Simulation summary

r2SCAN run on Ga4As3N (P-43m) finished: ΔHf = -0.3 eV per atom
HSE06 run on monoclinic ZrO2 (P21/c), O vacancy (remark: shallow levels aren't counted) finished: most positive stable net charge = 2 e, minimum stable defect charge q = -1 e
HSE06 run on Ba2NdSbO6 (R-3), V on Sb's site (remark: 4f levels left out) finished: ε(2+/0) − Ev = 1.28 eV, Ec − ε(2+/0) = 4.45 eV, ε(0/-) − Ev = 2.58 eV, Ec − ε(0/-) = 3.14 eV, ε(-/2-) − Ev = 3.63 eV, Ec − ε(-/2-) = 2.09 eV
HSE06 run on monoclinic hafnium oxide, In_Hf–Li_i (remark: the host may rearrange around In_Hf(+1)) finished: binding energy Eb for Fermi level at the host's own trapped hole's level (positive = bound) = 0.01 eV
r2SCAN run on hexagonal Sc3PtAl3Ge2 (P-62m), (0001) slab, Al3Ge2 termination above Sc3Pt finished: electron work function = 4.8 eV
r2SCAN with HSE06 band edges run on BaGe2P2 (P42mc), P vacancy, in the growth that favours it most finished: formation energy in the +3 charge state with the Fermi level at the valence band maximum = 1.44 eV, formation energy in the +1 charge state with the Fermi level at the valence band maximum = 0.79 eV, formation energy in the 0 charge state with the Fermi level at the valence band maximum = 1.34 eV
r2SCAN with HSE06 band edges run on norsethite barium magnesium carbonate (R-3c), F_O defect finished: zero-phonon line energy E_ZPL for capture of a hole by the defect with charge 0 = 3.27 eV, lattice reorganization energy λ (h⁺ capture, initial q = 0) = 2.91 eV, average vibrational quantum for hole capture by a center of charge 0 = 54 meV, classical hole capture barrier (q = 0) = 0.01 eV
r2SCAN run on monoclinic Ba2LaBiO6 (C2/m), (11-1) slab, O termination above 2 Ba, from the bulk band edges finished: IP = 4.3 eV
DD-RSH-CAM run on monoclinic Li3Zn2SbO6 (C2/m), Vac_O defect, site 4i at 0.26 0 0.73 (remark: further charges may be stable) finished: ε(2+/0) − Ev = 3.68 eV, Ec − ε(2+/0) = 2.68 eV
HSE06 run on benitoite-type BaSi4O9, Fe_Si defect, site 2c at 1/3 2/3 0 finished: zero-phonon line energy E_ZPL for capture of a hole by the defect with charge -2 = 5.29 eV, lattice reorganization energy λ (h⁺ capture, initial q = -2) = 1.29 eV, average vibrational quantum for hole capture by a center of charge -2 = 87 meV, lower limit of the Huang-Rhys parameter for hole capture at q = -2 = 14.8, classical hole capture barrier (q = -2) = 3.12 eV, emission maximum assuming radiative hole capture by a center of charge -2 = 4.01 eV
r2SCAN with HSE06 band edges run on tetragonal AGGS (I-4), H_i defect, in the growth that favours it most finished: formation energy in the +1 charge state with the Fermi level at the valence band maximum = -0.16 eV, formation energy in the 0 charge state with the Fermi level at the valence band maximum = 1.97 eV, formation energy in the -1 charge state with the Fermi level at the valence band maximum = 3.63 eV
r2SCAN run on tetragonal YbMn4Al8 (I4/mmm) finished: computed Eg^SOC = 0.00 eV
r2SCAN run on La3Nb2N6 (I4/mmm), (001) surface, ending in N over La finished: out-of-plane displacement of outer nitrogen atoms (positive away from the slab centre) = -0.02 Å
r2SCAN run on ZnNbO3F (C2/m), (20-1) surface, ending in F over Zn and 2 O, from the bulk band edges finished: electron affinity = 3.3 eV
r2SCAN+rVV10 with HSE06 band edges run on AgIn3P2Te2 (P-4m2), Sr on Ag's site, in the growth that favours it most finished: formation energy in the +1 charge state with the Fermi level at the valence band maximum = 0.88 eV, formation energy in the 0 charge state with the Fermi level at the valence band maximum = 1.59 eV, formation energy in the -1 charge state with the Fermi level at the valence band maximum = 2.95 eV
HSE06 run on orthorhombic SrCuScS3 (Cmcm), La_Sr defect finished: ε(+/0) − Ev = 1.85 eV, Ec − ε(+/0) = 0.04 eV
r2SCAN with HSE06 band edges run on 3C-SiC (F-43m), Li on Si's site, in the growth that favours it most (remark: further charges may be stable) finished: formation energy in the 0 charge state with the Fermi level at the valence band maximum = 5.04 eV, formation energy in the -1 charge state with the Fermi level at the valence band maximum = 6.46 eV, formation energy in the -2 charge state with the Fermi level at the valence band maximum = 8.35 eV, formation energy in the -3 charge state with the Fermi level at the valence band maximum = 10.72 eV
r2SCAN run on orthorhombic ScNbIr2Sb2 (Pmn2_1), (100) slab, ScNbIr2Sb2 termination above ScNbIr2Sb2 finished: out-of-plane displacement of outer scandium atoms (positive away from the slab centre) = -0.02 Å, out-of-plane displacement of outer niobium atoms (positive away from the slab centre) = -0.17 Å, out-of-plane displacement of outer iridium atoms (positive away from the slab centre) = -0.19 Å, out-of-plane displacement of outer antimony atoms (positive away from the slab centre) = 0.17 Å
r2SCAN with HSE06 band edges run on orthorhombic calcium azide (Fddd), C_N defect, site 16g at 0.12 0.12 0.5 (remark: further charges may be stable) finished: ZPL energy for electron capture by the 0 charge state = 2.39 eV, reorganisation energy λ for electron capture by a centre of charge 0 = 0.91 eV, mean phonon energy Eph for capture of an electron by the 0 charge state = 48 meV, S (Huang–Rhys, lower bound) for e⁻ capture at q = 0 = 18.7, classical nonradiative multiphonon (NMP) barrier for electron capture in charge state 0 = 0.61 eV, PL peak position for radiative electron capture by the 0 charge state = 1.48 eV
r2SCAN+U run on trigonal ScInW2O8 (P-3m1), (01-12) slab, O termination above O, from the bulk band edges finished: IP = 7.1 eV
r2SCAN run on tetragonal HfGeTe (P4/nmm), neutral Vac_Ge defect, Ge-rich finished: formation energy E_f = 1.8 eV
r2SCAN run on tetragonal cerium oxytelluride (I4/mmm), (001) slab, a half-occupied layer of Te termination above Ce, from the bulk band edges finished: electron affinity = 4.4 eV
HSE06 run on rhombohedral Cu3TaTe3Se (R3m), (10-11) slab, a half-occupied layer of Cu termination above Te, from the bulk band edges finished: IP = 4.7 eV
r2SCAN+U run on orthorhombic Mn3SiO4F2 (Pnma), (010) slab, Mn termination above F finished: depth of empty surface states below the conduction band minimum = 0.11 eV, average surface stress (fxx + fyy)/2 (positive in tension) = 0.5 N/m
r2SCAN with HSE06 band edges run on β-germanium nitride, Ge_N defect, site 6h at 0.33 0.3 0.25, in equilibrium with the phases into which the crystal would decompose (remark: further charges may be stable) finished: defect formation enthalpy with the Fermi energy at midgap = 4.70 eV
r2SCAN run on Sr2NF (Fd-3m), neutral N vacancy, N-rich finished: formation energy E_f = 2.9 eV
r2SCAN with HSE06 band edges run on hexagonal Mg2Ti3O8 (P6_3mc), Vac_O defect, site 6c at 0.16 0.84 0.27 (remark: further charges may be stable) finished: zero-phonon line energy E_ZPL for capture of a hole by the defect with charge +1 = 3.38 eV, lattice reorganization energy λ (h⁺ capture, initial q = +1) = 0.74 eV, average vibrational quantum for hole capture by a center of charge +1 = 75 meV, lower limit of the Huang-Rhys parameter for hole capture at q = +1 = 9.9, classical hole capture barrier (q = +1) = 2.37 eV, emission maximum assuming radiative hole capture by a center of charge +1 = 2.65 eV
HSE06 run on tetragonal Cu2MgSnTe4 (I-4), (103) slab, Te termination above Mg, from the bulk band edges finished: IP = 5.0 eV
HSE06 run on ν-samarium borate, (001) slab, 2 O termination above Sm, from the bulk band edges (remark: 4f levels left out) finished: IP = 7.3 eV
r2SCAN run on Mn4Co3 (R-3), (11-20) surface, ending in half a plane of Mn over MnCo finished: average surface stress (fxx + fyy)/2 (positive in tension) = 0.1 N/m
HSE06 run on Sr2RhTaO6 (I4/m), V on Rh's site finished: ε(2+/+) − Ev = 0.39 eV, Ec − ε(2+/+) = 2.63 eV, ε(+/0) − Ev = 1.32 eV, Ec − ε(+/0) = 1.69 eV, ε(0/-) − Ev = 2.86 eV, Ec − ε(0/-) = 0.16 eV
r2SCAN run on BaAg2O2 (I41/amd), (001) surface, ending in half a plane of Ag over O, from the bulk band edges finished: IP = 4.1 eV